First-principles data

Crystal & Theory & Remark & k_hop per path along the easiest direction (T = 25 °C) [s⁻¹] & k_hop per path along the easiest direction (T = 100 °C) [s⁻¹] & k_hop per path along the easiest direction (T = 250 °C) [s⁻¹] & k_hop per path along the easiest direction (T = 400 °C) [s⁻¹] \\
\hline
isolated Co adatom on Cu(111) covered with 0.25 ML of S & transition-state theory on RPBE with r2SCAN+rVV10's prefactor & not checked against measurements; the added element's arrangement is assumed & 400 & 43000 & 8.7e+06 & 1.6e+08 \\